Simulation summary

Crystal, Space group, Theory, Formation energy [eV per atom]
Au4 V1, I4/m, r2SCAN, -0.09